Computed values

Task: estimate the HSE06 result for the (10-10) surface of PdTl2F6 [P-3m1] (10.2 Å film).
Answer: electron affinity (EA) 4.18 eV

Task: estimate the HSE06 result for the (100) surface of GaB2P3 [Imm2] (10.1 Å film).
Answer: E_surf 1.16 J/m^2

Q: What does r²SCAN give for P substituting for Te (site 4 of 5) in Ge6STe5 [P1] (1 in 10)?
A: The unit-cell parameter a is 4.047 Å, the unit cell dimension b is 7.801 Å, the unit cell dimension c is 10.73 Å, the average distance from the dopant site to its 6 nearest neighbors is 2.889 Å and the relative change in volume per atom is -3.144 %.

Q: What does r²SCAN give for Hf3Ru2Ni [#123]?
A: The average DOS within approximately ±0.2 eV of the Fermi level is 0.645 states/eV per atom.

Task: estimate the SevenNet-0 (machine-learned potential) result for MgSc6Ir5 [#71].
Answer: VRH shear modulus G 27.86 GPa, VRH-averaged elastic modulus E 78.33 GPa, Poisson's ratio (Hill) 0.406, longitudinal sound velocity v_l (polycrystalline) 4.213 km s⁻¹, polycrystalline transverse sound velocity 1.678 km s⁻¹ and Debye characteristic temperature from elastic data 217.8 K

Task: estimate the r²SCAN result for Hg3Zn2Te5 [#119].
Answer: volume per atom 32.6 Å^3/atom

Q: What does HISS give for MnNi3 [#194]?
A: The net magnetic moment μ is 1.53 μB per atom.
As measured, MnNi3 (Cu3Au type (L1_2), Pm-3m) has a saturation moment per atom of 1.02 μB.

Q: What does MACE-MPA-0+D3(BJ) (machine-learned potential) give for a neutral Zn-on-Ga antisite (next to 2 N) in Zn3Ga2Si3N8 [Cmm2] (32-atom cell, from the pure elements)?
A: The formation enthalpy is 1.30 eV.

Q: What does HSE06 give for the (001) surface plane of ZnMoO4 (zinc molybdate) [#13] (d_slab = 7.3 Å)?
A: The IP is 8.58 eV.

Task: estimate the HISS result for the (110) surface plane of HfTi4C2N3 [#107] (d_slab = 8.6 Å).
Answer: work function 2.86 eV

Task: estimate the PET-MAD-S 1.6 (machine-learned potential) result for a neutral missing Mo atom (next to 2 Mo, 4 Nb and 2 Ta) in TaNb2Mo5 [#139] (supercell size: 32 atoms, reference: pure elements).
Answer: formation enthalpy 2.55 eV

Q: What does BEEF-vdW give for a neutral missing Sb atom (next to 2 Fe and 8 Zr) in Zr10FeSb5 [#5] (supercell size: 32 atoms, reference: pure elements) (remark: doubtful: it includes the strain energy of another functional's geometry)?
A: The formation enthalpy is 3.83 eV.

Q: What does r2SCAN+rVV10 give for Ge2BiSb3Te8 [#6]?
A: The calculated band gap is 0.32 eV.

Q: What does optB88-vdW give for Co substituting for Rh (5-fold site) in La2Rh3ZnSi4 [P-4m2] (1 in 12)?
A: The average DOS within approximately ±0.4 eV of the Fermi level is 0.615 states/eV per atom.

Q: What does PET-MAD-S 1.6 (machine-learned potential) give for the (101) surface of Nb5W4Al [P4/mmm] (12.7 Å film)?
A: The E_surf is 2.98 J/m^2.

Task: estimate the HSE06 result for a neutral missing Cl atom in Cs2RhF4Cl2 [#139] (36 atoms per supercell).
Answer: calculated maximum bandgap in the neighbourhood of the Fermi energy 1.311 eV, calculated electronic gap between occupied and empty levels 0.626 eV, total spin moment per cell 3 μB and largest atomic spin magnetic moment 0.712 μB

Q: What does SOGGA give for Cr substituting for Sn in Ag2ZnSnS4 [I-42m] (1 in 4)?
A: The total spin moment per cell is 1.932 μB and the largest atomic spin magnetic moment is 1.927 μB.

Q: What does HSE06 give for the (10-10) surface plane of La3Pd2CuAl3 [#189] (d_slab = 18.8 Å)?
A: The calculated band gap is 0.00 eV.

Q: What does r²SCAN give for La2Pt2Mg [P4/mbm]?
A: The volume per atom is 24.8 Å^3/atom.

Q: What does HSE06 give for In3SbSe2 [#139] (remark: doubtful)?
A: The average DOS within approximately ±0.4 eV of the Fermi level is 0.245 states/eV per atom.

Task: estimate the r²SCAN result for NdScO4 [Cm].
Answer: largest atomic spin magnetic moment 2.873 μB and ΔH_mix relative to ScO2 (C2/m) and NdO2 (C2/m) 73.25 meV atom⁻¹

Q: What does HSE06 give for the (100) surface plane of CaPtCuGa2 [#129] (d_slab = 8.5 Å) (remark: doubtful: the cells may differ in a second way, such as a distortion that only some of them made, so their differences needn't come from the stated change)?
A: The average DOS within approximately ±0.2 eV of the Fermi level is 0.411 states/eV per atom.

Task: estimate the DD-PBE0 result for CaCu2O4 [#53].
Answer: calculated maximum bandgap in the neighbourhood of the Fermi energy 2.444 eV and calculated electronic gap between occupied and empty levels 2.444 eV

Task: estimate the PBEsol result for Co2SiGe [#8].
Answer: formation energy from the elements -0.43 eV per atom

Q: What does PBEsol give for a neutral interstitial Cu atom in TlMnVCl6 [#149] (supercell size: 27 atoms, reference: pure elements)?
A: The formation enthalpy is 0.75 eV.

Task: estimate the r2SCANh+SOC result for a Pb dopant on a Sn site (site 2 of 6) in Sn3GeSi2 [#8] (1-in-18 replacement).
Answer: calculated maximum bandgap in the neighbourhood of the Fermi energy 0.519 eV and calculated electronic gap between occupied and empty levels 0.519 eV

Q: What does PBEsol give for CuGeP2 [#122]?
A: The incompressibility is 94 GPa.

Task: estimate the PBEsol+DMFT result for CoNi7 [#225].
Answer: highest long-lived on-site d-electron moment in the paramagnetic (PM) phase 1.438 μB and largest instantaneous d-shell moment m_inst 1.817 μB

Task: estimate the r2SCAN+rVV10 result for a S dopant on a P site (site 1 of 3) in Al2B6N5P3 [#156] (dopant: S, 16.7%) (remark: doubtful).
Answer: total spin moment per cell 0.184 μB and largest atomic spin magnetic moment 0.021 μB

Q: What does MS1 give for the (110) surface of Ba2Zn [I4/mmm] (14.3 Å film)?
A: The average DOS within approximately ±0.2 eV of the Fermi level is 1.082 states/eV per atom.

Task: estimate the EV93 result for a neutral missing vanadium atom (site 2 of 2) in VSb2Se4 [#12] (28 atoms per supercell).
Answer: total spin moment per cell 6.991 μB and largest atomic spin magnetic moment 2.428 μB

Task: estimate the BEEF-vdW result for Co3RhNi4Cu6 [#6] (remark: doubtful: it includes the strain energy of another functional's geometry).
Answer: ΔH_mix relative to Co2Ni2Cu3 (R-3m) and Rh2Ni2Cu3 (R-3m) 1.959 meV atom⁻¹